Simulation summary

DFT-LDA gives orthorhombic P2 S2 Se1 in Immm a ΔHf of -0.10 eV atom⁻¹.
r2SCAN meta-GGA predicts that orthorhombic Cd1 Pb1 Sn2 Te4 in Cmmm has a ΔHf of -0.36 eV atom⁻¹.
mBEEF gives hexagonal Ga1 Hf4 N2 Zn1 in P-6m2 a ΔHf of -1.10 eV atom⁻¹.
HSE06 hybrid DFT gives monoclinic Ag2 Cd1 Se2 Sn1 Te2 in C2 a ΔHf of -0.38 eV atom⁻¹.
r2SCAN+rVV10 predicts that cubic Al1 Se2 in Pa-3 (remark: doubtful: it includes the strain energy of another functional's geometry) has a ΔHf of -0.59 eV atom⁻¹.
PET-OMat-S (machine-learned potential) predicts that cubic Na9 P1 Te3 in Pm-3m has a ΔHf of -0.75 eV atom⁻¹.
GGA-PBEsol predicts that tetragonal Hf1 Nb1 Se6 Sr2 in P4/mmm has a ΔHf of -1.23 eV atom⁻¹.
TM predicts that tetragonal Pb3 Se5 Sn2 in I4/mmm (remark: doubtful: it includes the strain energy of another functional's geometry) has a ΔHf of -0.51 eV atom⁻¹.